Calculated properties

| Compound | System | Method | Remark | Result |
|---|---|---|---|---|
| 2-atom Pt cluster adsorbed on H-passivated Si(100)-2×1, one H bonded to every dimer atom | putative ground state, reactive adsorption included | r2SCAN+rVV10 | it reacts with the surface, and a lower structure may well be missing | minimum Pt-Pt interatomic distance in the cluster 2.65 angstrom; nearest-neighbour distance to surface Si 2.27 angstrom; net Bader charge of the cluster -2.45 e; Hirshfeld-partitioned net spin moment on the supported cluster 0.0 μB; cluster adhesion energy referenced to the unrelaxed gas-phase cluster in its supported shape (positive means bound) 7.88 eV |
| a 2-atom Pt cluster on monolayer 1T-HfS2 | lowest form found, including any reaction with the surface | r2SCAN+rVV10 | it reacts with the surface, and a lower structure may well be missing | minimum Pt-Pt interatomic distance in the cluster 2.74 angstrom; nearest-neighbour distance to surface S 2.28 angstrom; net Bader charge of the cluster -0.55 e; Hirshfeld-partitioned net spin moment on the supported cluster 0.0 μB; cluster adhesion energy referenced to the unrelaxed gas-phase cluster in its supported shape (positive means bound) 6.95 eV |
| platinum cluster (n = 2) on a monolayer WSe2 support | lowest-energy non-flat-lying structure | r2SCAN+rVV10 | - | minimum Pt-Pt interatomic distance in the cluster 2.35 angstrom; nearest-neighbour distance to surface Se 2.47 angstrom; net Bader charge of the cluster -0.24 e; Hirshfeld-partitioned net spin moment on the supported cluster 1.7 μB; cluster adhesion energy referenced to the unrelaxed gas-phase cluster in its supported shape (positive means bound) 1.96 eV |
| adsorbed Pt cluster of size n = 4 on Mo(110) | most stable isomer lying flat on the surface | r2SCAN+rVV10 | - | minimum Pt-Pt interatomic distance in the cluster 2.69 angstrom; nearest-neighbour distance to surface Mo 2.51 angstrom; net Bader charge of the cluster -2.88 e; Hirshfeld-partitioned net spin moment on the supported cluster 0.0 μB; cluster adhesion energy referenced to the unrelaxed gas-phase cluster in its supported shape (positive means bound) 20.54 eV |
| a 6-atom Pt cluster on bare monoclinic HfO2(-111) | lowest heaped or upright form | r2SCAN+rVV10 | - | minimum Pt-Pt interatomic distance in the cluster 2.51 angstrom; nearest-neighbour distance to surface O 2.00 angstrom; net Bader charge of the cluster -0.28 e; Hirshfeld-partitioned net spin moment on the supported cluster 0.2 μB; cluster adhesion energy referenced to the unrelaxed gas-phase cluster in its supported shape (positive means bound) 8.20 eV |
| adsorbed Pt cluster of size n = 6 on Cu(111) | most stable isomer lying flat on the surface | r2SCAN+rVV10 | - | minimum Pt-Pt interatomic distance in the cluster 2.58 angstrom; nearest-neighbour distance to surface Cu 2.47 angstrom; net Bader charge of the cluster -1.60 e; Hirshfeld-partitioned net spin moment on the supported cluster 0.6 μB; cluster adhesion energy referenced to the unrelaxed gas-phase cluster in its supported shape (positive means bound) 14.10 eV |
| clean GaN(10-10) surface with an adsorbed Pt_3 cluster | most stable isomer lying flat on the surface | r2SCAN+rVV10 | - | minimum Pt-Pt interatomic distance in the cluster 2.59 angstrom; nearest-neighbour distance to surface N 2.04 angstrom; net Bader charge of the cluster -0.37 e; Hirshfeld-partitioned net spin moment on the supported cluster 1.5 μB; cluster adhesion energy referenced to the unrelaxed gas-phase cluster in its supported shape (positive means bound) 8.25 eV |
| supported Pt_6 cluster on Ru(0001) with a quarter-monolayer (2×2) adlayer of hcp-site O | lowest-energy non-flat-lying structure | r2SCAN+rVV10 | the slab's magnetism may be an artefact | minimum Pt-Pt interatomic distance in the cluster 2.56 angstrom; nearest-neighbour distance to surface Ru 2.54 angstrom; net Bader charge of the cluster -0.90 e; Hirshfeld-partitioned net spin moment on the supported cluster 0.0 μB; cluster adhesion energy referenced to the unrelaxed gas-phase cluster in its supported shape (positive means bound) 14.79 eV |
| clean MgO(100) surface with an adsorbed Pt_3 cluster | lowest-energy non-flat-lying structure | r2SCAN+rVV10 | - | minimum Pt-Pt interatomic distance in the cluster 2.41 angstrom; nearest-neighbour distance to surface O 2.07 angstrom; net Bader charge of the cluster -0.56 e; Hirshfeld-partitioned net spin moment on the supported cluster 1.9 μB; cluster adhesion energy referenced to the unrelaxed gas-phase cluster in its supported shape (positive means bound) 3.78 eV |
| platinum cluster (n = 6) on a monolayer MoS2 support | most stable isomer lying flat on the surface | r2SCAN+rVV10 | - | minimum Pt-Pt interatomic distance in the cluster 2.54 angstrom; nearest-neighbour distance to surface S 2.20 angstrom; net Bader charge of the cluster 0.00 e; Hirshfeld-partitioned net spin moment on the supported cluster 1.2 μB; cluster adhesion energy referenced to the unrelaxed gas-phase cluster in its supported shape (positive means bound) 4.89 eV |
| a 2-atom Pt cluster on bare GaAs(110) | lowest form found, including any reaction with the surface | r2SCAN+rVV10 | an atom lies within the surface; it reacts with the surface, and a lower structure may well be missing | minimum Pt-Pt interatomic distance in the cluster 2.81 angstrom; nearest-neighbour distance to surface Ga 2.36 angstrom; net Bader charge of the cluster -1.13 e; Hirshfeld-partitioned net spin moment on the supported cluster 0.0 μB; cluster adhesion energy referenced to the unrelaxed gas-phase cluster in its supported shape (positive means bound) 8.17 eV |
| a 5-atom Pt cluster on TiN(111), with a full layer of NH in the places of the next N | lowest flat-lying form | r2SCAN+rVV10 | a lower flat form between the capping groups may have been missed; an idealized termination | minimum Pt-Pt interatomic distance in the cluster 2.40 angstrom; nearest-neighbour distance to surface H 1.81 angstrom; net Bader charge of the cluster -0.78 e; Hirshfeld-partitioned net spin moment on the supported cluster 0.2 μB; cluster adhesion energy referenced to the unrelaxed gas-phase cluster in its supported shape (positive means bound) 3.08 eV |
| adsorbed platinum cluster of 3 atoms on graphene | most stable isomer lying flat on the surface | r2SCAN+rVV10 | - | minimum Pt-Pt interatomic distance in the cluster 2.45 angstrom; nearest-neighbour distance to surface C 2.08 angstrom; net Bader charge of the cluster -0.05 e; Hirshfeld-partitioned net spin moment on the supported cluster 0.1 μB; cluster adhesion energy referenced to the unrelaxed gas-phase cluster in its supported shape (positive means bound) 1.88 eV |
| adsorbed Pt cluster of size n = 3 on Ag(111) | most stable isomer lying flat on the surface | r2SCAN+rVV10 | - | minimum Pt-Pt interatomic distance in the cluster 2.54 angstrom; nearest-neighbour distance to surface Ag 2.63 angstrom; net Bader charge of the cluster -0.99 e; Hirshfeld-partitioned net spin moment on the supported cluster 0.0 μB; cluster adhesion energy referenced to the unrelaxed gas-phase cluster in its supported shape (positive means bound) 8.04 eV |
| supported Pt_6 cluster on bare c-TaN(100) with a distorted substrate | most stable isomer lying flat on the surface | GGA-PBEsol | a soft, vacancy-free slab, unlike the real crystal | minimum Pt-Pt interatomic distance in the cluster 2.56 angstrom; nearest-neighbour distance to surface Ta 2.55 angstrom; net Bader charge of the cluster -3.19 e; Hirshfeld-partitioned net spin moment on the supported cluster 0.0 μB; cluster adhesion energy referenced to the unrelaxed gas-phase cluster in its supported shape (positive means bound) 18.52 eV |
| Pt4 cluster on Pt(111) | lowest-energy non-flat-lying structure | r2SCAN+rVV10 | the program warned about an electronic state | minimum Pt-Pt interatomic distance in the cluster 2.54 angstrom; nearest-neighbour distance to surface Pt 2.59 angstrom; net Bader charge of the cluster -0.02 e; Hirshfeld-partitioned net spin moment on the supported cluster 1.5 μB; cluster adhesion energy referenced to the unrelaxed gas-phase cluster in its supported shape (positive means bound) 9.44 eV |
| Pt 5-atom cluster on the bare (001) face of tetragonal W2N (β-Mo2N-type) | lowest-energy non-flat-lying structure | GGA-PBEsol | the surface is metastable, as it has a lower form | minimum Pt-Pt interatomic distance in the cluster 2.53 angstrom; nearest-neighbour distance to surface N 2.04 angstrom; net Bader charge of the cluster -2.29 e; Hirshfeld-partitioned net spin moment on the supported cluster 0.0 μB; cluster adhesion energy referenced to the unrelaxed gas-phase cluster in its supported shape (positive means bound) 18.18 eV |
| adsorbed Pt cluster of size n = 4 on Al(111) | lowest-energy non-flat-lying structure | r2SCAN+rVV10 | - | minimum Pt-Pt interatomic distance in the cluster 2.60 angstrom; nearest-neighbour distance to surface Al 2.37 angstrom; Hirshfeld-partitioned net spin moment on the supported cluster 0.0 μB; cluster adhesion energy referenced to the unrelaxed gas-phase cluster in its supported shape (positive means bound) 13.95 eV |
| platinum cluster (n = 6) on a monolayer WS2 support | most stable isomer lying flat on the surface | r2SCAN+rVV10 | - | minimum Pt-Pt interatomic distance in the cluster 2.54 angstrom; nearest-neighbour distance to surface S 2.21 angstrom; net Bader charge of the cluster -0.07 e; Hirshfeld-partitioned net spin moment on the supported cluster 1.4 μB; cluster adhesion energy referenced to the unrelaxed gas-phase cluster in its supported shape (positive means bound) 4.15 eV |
| adsorbed Pt cluster of size n = 6 on W(110) | lowest-energy non-flat-lying structure | r2SCAN+rVV10 | - | minimum Pt-Pt interatomic distance in the cluster 2.56 angstrom; nearest-neighbour distance to surface W 2.51 angstrom; net Bader charge of the cluster -3.73 e; Hirshfeld-partitioned net spin moment on the supported cluster 0.0 μB; cluster adhesion energy referenced to the unrelaxed gas-phase cluster in its supported shape (positive means bound) 25.91 eV |
| 3-atom platinum cluster on the bare (0001) face of β-Si3N4 | most stable isomer lying flat on the surface | r2SCAN+rVV10 | the surface is metastable, as it has a lower form | minimum Pt-Pt interatomic distance in the cluster 2.57 angstrom; nearest-neighbour distance to surface N 1.96 angstrom; net Bader charge of the cluster -0.96 e; Hirshfeld-partitioned net spin moment on the supported cluster 0.0 μB; cluster adhesion energy referenced to the unrelaxed gas-phase cluster in its supported shape (positive means bound) 12.15 eV |
| adsorbed Pt cluster of size n = 2 on Ir(111) | lowest-energy non-flat-lying structure | r2SCAN+rVV10 | - | minimum Pt-Pt interatomic distance in the cluster 2.30 angstrom; nearest-neighbour distance to surface Ir 2.53 angstrom; net Bader charge of the cluster -0.23 e; Hirshfeld-partitioned net spin moment on the supported cluster 0.0 μB; cluster adhesion energy referenced to the unrelaxed gas-phase cluster in its supported shape (positive means bound) 4.30 eV |